DFT results

Q: What does DFT (PBEsol) give for Fr₂MoOCl₅ (I4mm, tetragonal)?
A: The mh* (harmonic average over directions) is 2.877 m₀, the shear modulus (VRH average) is 5.54 GPa, the VRH-averaged elastic modulus E is 14.17 GPa, the elastic modulus C11 is 16.70 GPa, the elastic modulus C12 is 5.62 GPa and the elastic modulus C13 is 8.52 GPa.

Task: estimate the DFT (r2SCAN) result for Cu2C2N2SeS (Pm).
Answer: mh* (harmonic average over directions) 0.613 m₀ and ΔE_mix vs. R3m CuCNS and R3m CuCNSe 1.476 meV per atom

Task: estimate the hybrid DFT (HSE06) result for LiCu₂TaSe₃S (Cm, monoclinic) (remark: doubtful).
Answer: mh* (harmonic average over directions) 0.778 m₀

Task: estimate the DFT (PBEsol) result for AgHgPS4 (I-4).
Answer: mh* (harmonic average over directions) 0.692 m₀

Task: estimate the DFT (PBEsol) result for LaYScAlO6 (R3).
Answer: mh* (harmonic average over directions) 1.796 m₀, shear modulus (VRH average) 70.90 GPa, VRH-averaged elastic modulus E 184.3 GPa, elastic modulus C11 294.0 GPa, elastic modulus C12 115.1 GPa and elastic modulus C13 84.17 GPa

Q: What does DFT (r2SCAN) give for Pt₂AgSe₃ (P3̄m1, trigonal) (remark: doubtful: the gap is so narrow that the bands may be inverted)?
A: The mh* (harmonic average over directions) is 1.215 m₀.

Task: estimate the MS0 result for RbSnCl3 (Amm2).
Answer: mh* (harmonic average over directions) 0.099 m₀

Task: estimate the MGGAC result for Cs2AlH5 (P4/mmm).
Answer: mh* (harmonic average over directions) 1.127 m₀

Task: estimate the rVV10 result for an atomically thin sheet of MnTe₂S₆ (C2/m, monoclinic) (1-layer-thick film) (remark: doubtful: the gap is so narrow that the bands may be inverted).
Answer: mh* (harmonic average over directions) 0.747 m₀

Task: estimate the DFT (PBEsol) result for Rb₂OsO₄ (I4̄2m, tetragonal) (remark: doubtful).
Answer: mh* (harmonic average over directions) 9.181 m₀

Task: estimate the DFT (r2SCAN) result for MgAg₂GeO₄ (I4̄, tetragonal).
Answer: mh* (harmonic average over directions) 2.672 m₀

Q: What does PBEsol+D3 give for Ca3SiO4Br2 (P-1) (remark: doubtful)?
A: The mh* (harmonic average over directions) is 1.262 m₀.

Task: estimate the AK13 result for Ru₂SbAsS₂ (P2₁, monoclinic) (remark: doubtful).
Answer: mh* (harmonic average over directions) 1.066 m₀

Task: estimate the MS-PBEl result for KAg₃ZrSeS₃ (R3m, rhombohedral).
Answer: mh* (harmonic average over directions) 0.940 m₀

Task: estimate the hybrid DFT (HSE06) result for Mg₃HfTi₂N₆ (C2/m, monoclinic).
Answer: mh* (harmonic average over directions) 0.425 m₀

Q: What does DFT (LDA) give for Tl₂SnF₂BrCl₃ (C2, monoclinic)?
A: The mh* (harmonic average over directions) is 0.742 m₀.

Q: What does DFT (r2SCAN) give for PbZr3O7 (P21/m)?
A: The mh* (harmonic average over directions) is 2.240 m₀.

Q: What does DFT (PBEsol) give for Sr3PbTe4 (P4/mmm)?
A: The mh* (harmonic average over directions) is 0.207 m₀, the shear modulus (VRH average) is 21.73 GPa, the VRH-averaged elastic modulus E is 54.67 GPa, the elastic modulus C11 is 66.84 GPa and the elastic modulus C12 is 37.14 GPa.

Q: What does vdW-DF2 give for Na₂Li₂HfO₄ (C2/m, monoclinic) (remark: doubtful)?
A: The mh* (harmonic average over directions) is 1.411 m₀.

Q: What does DFT (LDA) give for ScOI (scandium oxyiodide) (C2/m, monoclinic)?
A: The mh* (harmonic average over directions) is 0.709 m₀.

Q: What does DFT (r2SCAN) give for Ag₆AsPO₈ (R3, rhombohedral)?
A: The mh* (harmonic average over directions) is 2.064 m₀, the median of the energy distribution of optical transitions is 7.028 eV and the ΔE_mix vs. R3c Ag₃PO₄ and R3c Ag₃AsO₄ is 2.417 meV per atom.

Q: What does DFT (PBEsol) give for MgZn₄Se₄Te (Imm2, orthorhombic)?
A: The mh* (harmonic average over directions) is 0.278 m₀, the shear modulus (VRH average) is 23.89 GPa, the VRH-averaged elastic modulus E is 62.98 GPa, the ν_VRH is 0.318 and the polycrystalline longitudinal elastic wave velocity vl is 4.228 km s⁻¹.

Task: estimate the revTPSS result for Rb₂NaMnH₆ (P3̄m1, trigonal) (remark: doubtful).
Answer: mh* (harmonic average over directions) 8.289 m₀

Q: What does DFT (r2SCAN) give for Fr8Hg2AsP3 (Pm) (remark: doubtful)?
A: The mh* (harmonic average over directions) is 1.010 m₀.

Task: estimate the DFT (PBEsol) result for HgAl₂SnO₆ (R3̄, rhombohedral).
Answer: mh* (harmonic average over directions) 2.310 m₀, elastic modulus C11 288.2 GPa, elastic modulus C12 93.82 GPa, elastic modulus C13 52.75 GPa, elastic modulus C33 179.5 GPa and elastic modulus C44 -1.71 GPa

Task: estimate the DFT (PBEsol) result for Cd₄Zn₄Te₃S₅ (Cm, monoclinic).
Answer: mh* (harmonic average over directions) 0.318 m₀ and ΔE_mix vs. P3m1 CdZnTe₂ and P3m1 CdZnS₂ 30.64 meV per atom

Task: estimate the hybrid DFT (HSE06) result for rock salt yttrium mononitride.
Answer: mh* (harmonic average over directions) 0.373 m₀

Q: What does DFT (r2SCAN) give for Cs₂Rb₂Na₄SeS₃ (I4mm, tetragonal)?
A: The mh* (harmonic average over directions) is 1.302 m₀ and the ΔE_mix vs. P4mm CsRbNa₂S₂ and P4mm CsRbNa₂Se₂ is 1.810 meV per atom.

Q: What does mBJ give for La₂Si₂O₇ (lanthanum disilicate) (C2/m, monoclinic)?
A: The mh* (harmonic average over directions) is 2.931 m₀.

Q: What does rVV10 give for an atomically thin sheet of CaCdI₄ (C2/m, monoclinic) (2-layer-thick film) (remark: doubtful)?
A: The mh* (harmonic average over directions) is 0.723 m₀.

Q: What does DFT (LDA) give for a sheet of ScBi2SbSe6 (Cm) (1 layer)?
A: The mh* (harmonic average over directions) is 0.663 m₀.

Q: What does hybrid DFT (HSE06) give for CsMgZn₃As₃ (Pmm2, orthorhombic)?
A: The mh* (harmonic average over directions) is 0.317 m₀.